At the r2SCAN level, trigonal HfNb3C2P2 (No. 156) shows a N(E) within ~0.2 eV of EF of 0.241 states/eV per atom.